Simulation summary

Q: What does PET-OMat-S (machine-learned potential) give for MnAuO3 (space group P21/m) (remark: not the ground state)?
A: The arithmetic mean of the Voigt and Reuss shear moduli is 36.28 GPa, the aggregate Young's modulus Y (VRH) is 93.01 GPa, the VRH Poisson's ratio is 0.282, the v_L (polycrystal) is 4.056 km/s, the transverse sound velocity v_t of the polycrystalline aggregate is 2.235 km/s and the elastic-constant Debye temperature T_D is 309.8 K.

Q: What does SevenNet-0 (machine-learned potential) give for VAs4 (space group C2/c)?
A: The arithmetic mean of the Voigt and Reuss shear moduli is 20.45 GPa, the aggregate Young's modulus Y (VRH) is 56.11 GPa, the highest Γ-point phonon frequency of the simulation cell is 263.9 cm⁻¹, the VRH Poisson's ratio is 0.372, the v_L (polycrystal) is 4.104 km/s and the transverse sound velocity v_t of the polycrystalline aggregate is 1.852 km/s.

Task: estimate the PET-OMat-S (machine-learned potential) result for Ag2SnSTe2 (space group Cmc21).
Answer: arithmetic mean of the Voigt and Reuss shear moduli 11.49 GPa, aggregate Young's modulus Y (VRH) 31.40 GPa, VRH Poisson's ratio 0.367, v_L (polycrystal) 3.135 km/s, transverse sound velocity v_t of the polycrystalline aggregate 1.437 km/s and elastic-constant Debye temperature T_D 153.6 K

Q: What does SevenNet-0 (machine-learned potential) give for VPd2Cu (space group P4/mmm)?
A: The arithmetic mean of the Voigt and Reuss shear moduli is 41.09 GPa, the aggregate Young's modulus Y (VRH) is 112.3 GPa, the c11 is 228.5 GPa, the c12 is 96.20 GPa, the c13 is 115.5 GPa and the c33 is 165.9 GPa.

Q: What does SevenNet-l3i5 (machine-learned potential) give for Be2Zn3SSe4 (space group I-4m2)?
A: The arithmetic mean of the Voigt and Reuss shear moduli is 31.75 GPa, the aggregate Young's modulus Y (VRH) is 82.76 GPa, the c11 is 116.9 GPa, the c12 is 34.31 GPa, the c13 is 56.47 GPa and the c33 is 103.3 GPa.

Task: estimate the SevenNet-0 (machine-learned potential) result for Co2Pt2Ni5 (space group C2/m).
Answer: arithmetic mean of the Voigt and Reuss shear moduli 67.60 GPa, aggregate Young's modulus Y (VRH) 185.9 GPa, VRH Poisson's ratio 0.375, v_L (polycrystal) 5.231 km/s, transverse sound velocity v_t of the polycrystalline aggregate 2.339 km/s and elastic-constant Debye temperature T_D 343.5 K

Task: estimate the PET-MAD-S 1.6 (machine-learned potential) result for Al2BP2As (space group P3m1).
Answer: arithmetic mean of the Voigt and Reuss shear moduli 60.26 GPa, aggregate Young's modulus Y (VRH) 148.8 GPa, c11 173.0 GPa, c12 50.45 GPa, c13 43.84 GPa and c33 221.7 GPa

Task: estimate the SevenNet-l3i5 (machine-learned potential) result for NbRhNi2 (space group Pmmn).
Answer: arithmetic mean of the Voigt and Reuss shear moduli 51.77 GPa, aggregate Young's modulus Y (VRH) 143.8 GPa, VRH Poisson's ratio 0.389, v_L (polycrystal) 5.428 km/s, transverse sound velocity v_t of the polycrystalline aggregate 2.318 km/s and elastic-constant Debye temperature T_D 327.6 K